First-principles data

r2SCAN+rVV10 run on CuHgCl3 in C2221 finished: volume = 24.4 Å³ per atom
VASP (PBEsol) run on ZnSe, doped with 10^19 cm⁻³ Li, grown at 600 °C with anion share 1 finished: log10 of the holes per cm³ = 18.66, supersaturation = -0.210 eV
hybrid DFT (HSE06) run on gamma-CuI finished: calculated band gap = 2.71 eV [expt.: band gap = 3.1 eV (approximate value)]
DFT (r2SCAN) run on Sr2Mg(BO3)2 in C2/m finished: density = 4.23 g/cm³, cohesive energy = 6.21 eV/atom
DFT (r2SCAN) run on Er3Pt2 in R-3, (3-1-21) surface finished: surface energy = 1.15 J/m²
DFT (r2SCAN) run on WAlB MAB phase finished: net magnetic moment = 0.00 μB per atom
r2SCAN+rVV10 run on trigonal Hg3PCl3 in P-3m1 finished: binding energy of a hydrogen-like donor = 18.79 meV, orbital radius of a hydrogen-like donor = 22.5 Å, static permittivity that screens a point charge = 17.7
hybrid DFT (HSE06) run on tetragonal GaSbO4 in P-421m finished: calculated least direct gap = 3.09 eV
vdW-DF3-opt2 run on monoclinic TlBiCl6 in C2/m finished: volume = 28.2 Å³ per atom
DD-r2SCANH with spin-orbit coupling run on monoclinic BeW2S7 in C2 finished: calculated band gap = 2.66 eV
DFT (r2SCAN) run on orthorhombic KNaHg2F6 in Pmc21 finished: net magnetic moment = 0.00 μB per atom
r2SCAN+rVV10 run on orthorhombic GdSI in Pmmn finished: exfoliation energy = 11.4 meV/Å²
TASK run on perovskite KMgF3 in Pm-3m finished: calculated band gap = 11.20 eV
DFT (PBE) run on Lu2In in P63/mmc finished: density = 9.72 g/cm³, energy above competing phases = -21 meV/atom, cohesive energy = 3.87 eV/atom, states at Fermi level = 1.08 per eV per atom
r2SCAN+rVV10 run on monoclinic AlVO4 in C2/m finished: volume = 10.5 Å³ per atom
r2SCAN (on a learned potential's structures, which DFT didn't relax again where its forces were small, with any size correction from that potential's own relaxations) run on Ba6Lu2W3O18 in R-3m finished: migration barrier for interstitial Cu = 1.38 eV